Calculated properties

Calculations on an isolated sheet of PtSe₂Te₂V (lattice parameters set to TaPtSe₂Te₂ values) with DFT-PBEsol yield a density of states within about 0.2 eV of the Fermi level of 0.527 states/eV per atom, a spin polarisation near the Fermi level of 46.99 % and a largest spin moment on one atom of 0.819 μB.
With LAK, we obtain for fluorite-type Al₂Pt (space group No. 225) (uniaxial [111] strain of +2%) a density of states within about 0.2 eV of the Fermi level of 0.379 states/eV per atom, a mean Fermi velocity of 10.30 10⁵ m/s, an energy relative to the unstrained cell of 3.420 meV/atom and a uniaxial stress, positive in tension of 3.008 GPa.